DFT results

Q: What does DFT-HSE06 give for V_O in rutile tin(IV) oxide (P4_2/mnm, tetragonal) (charge +1, spin 1/2, about C2v symmetry, nucleus: Sn with 6 O at 2.05 to 2.12 Å, 3.71 Å from the atom with the most spin) (remark: the isotropic part lacks core polarization)?
A: The smallest-magnitude principal value of the ¹¹⁹Sn hyperfine tensor is -553 MHz, the ¹¹⁹Sn HFC tensor principal value (second largest in magnitude) is -554 MHz and the A(¹¹⁹Sn) principal value (largest in magnitude) is -594 MHz.